First-principles data

The point defect O_C in cubic carbon (C) (Fd-3m) (Cs configuration, almost C2v, q = -1) was studied in r²SCAN, where its mean distance from O to 2 C neighbours (for the defect's O) equals 1.402 Å and its net spin moment equals 1 μB.